CaSiF6 (space group Fm-3m) by vdW-DF-cx (remark: doubtful) -> hole mass (harmonic mean over directions) 4.780 m_e
Sc3Pd2Cu (space group P4/mmm) by GGA-PBEsol -> resistivity times mean free path, ρλ (along c) 13.32 10⁻¹⁶ Ω m², Poisson's ratio (Hill average) 0.319, longitudinal speed of sound in a polycrystal 5.174 km/s, transverse speed of sound in a polycrystal 2.668 km/s, elastic Debye temperature 345.0 K
MgZn3S2Te2 (space group C2) by HSE -> volume 25 Å³/atom
Ba2BeAs2 (space group Cmc21) by WC -> density of states within about 0.4 eV of the Fermi level 0.163 states/eV per atom